NaSrCaInBr6 (space group R3) was studied in r²SCAN, where its density equals 3.534 g/cc, its mean NN distance equals 2.959 angstrom, its a equals 7.711 angstrom, its lattice constant c equals 20.39 angstrom and its mean Sr-site bond distance (CN = 6) equals 3.052 angstrom.
SrMgPdZn (space group R3m) was studied in r²SCAN, where its density equals 4.807 g/cc, its mean NN distance equals 2.765 angstrom, its a equals 4.569 angstrom, its lattice constant c equals 16.27 angstrom and its mean Pd-site bond distance (CN = 10) equals 2.988 angstrom.
Within r²SCAN, the sodium lithium magnesium selenide NaLiMgSe2 (space group P3m1) is found to have a density of 3.179 g/cc, a mean NN distance of 2.628 angstrom, an a of 4.250 angstrom, a lattice constant c of 7.086 angstrom and a mean radius of the first coordination shell around the selenium site of 2.751 angstrom.
the tantalum indium carbide Ta2InC (space group P63/mmc) was studied in GGA-PBEsol, where its density equals 13.27 g/cc, its mean NN distance equals 2.377 angstrom, its a equals 3.139 angstrom, its lattice constant c equals 14.33 angstrom and its mean In-site bond distance (CN = 12) equals 3.070 angstrom.
In5GaP5Bi (space group Pmm2) was studied in r²SCAN, where its density equals 5.243 g/cc, its mean NN distance equals 2.557 angstrom, its a equals 4.207 angstrom, its b equals 4.208 angstrom, its lattice constant c equals 18.03 angstrom and its mean Bi-site bond distance (CN = 4) equals 2.829 angstrom.
Mo4GaC2As (space group P-6m2) was studied in r²SCAN, where its density equals 8.584 g/cc, its mean NN distance equals 2.270 angstrom, its a equals 3.138 angstrom, its lattice constant c equals 12.54 angstrom and its mean Mo-site bond distance (CN = 3) equals 2.125 angstrom.
Tl3ClBr2 (space group P-3m1) was studied in HSE, where its density equals 6.013 g/cc, its mean NN distance equals 3.323 angstrom, its a equals 4.721 angstrom, its lattice constant c equals 11.56 angstrom and its mean Tl-site bond distance (CN = 6) equals 3.339 angstrom.
Within r²SCAN, Zn2LaS3 (space group P-3m1) is found to have a density of 5.236 g/cc, a mean NN distance of 2.633 angstrom, an a of 3.730 angstrom, a lattice constant c of 9.627 angstrom and a mean Zn-site bond distance (CN = 6) of 2.577 angstrom.